DFT (r2SCAN) run on tetragonal LaNaNb4O12 (space group I4/mmm) finished: electron effective mass = 0.48 m_0
r2SCAN+U run on LiFe(SO4)(OH) (space group P21/c) finished: largest on-site spin moment (sphere-integrated) = 3.45 Bohr magnetons, average spin splitting within 1 eV below the valence band maximum = 0.004 eV, average spin splitting in the lowest 1 eV of unoccupied states = 0.008 eV, stabilization energy of the best altermagnetic state over the best competing magnetic state = 0.0 meV per magnetic atom
DFT (r2SCAN) run on monoclinic Ba2O11Te2V2 (space group P21/m) finished: electron DOS effective mass = 8.7 m_0, 300 K effective density of conduction-band states N_C = 6.5e+20 cm^-3, spacing of the two lowest CBs = 0.00 eV, hole effective mass = 6.1 m_0, hole DOS effective mass = 5.9 m_0, effective DOS N_v (T = 300 K) = 3.6e+20 cm^-3
hybrid DFT (HSE06) run on Ca5Cr3O12Cl (space group P63) finished: calculated direct band gap = 2.38 eV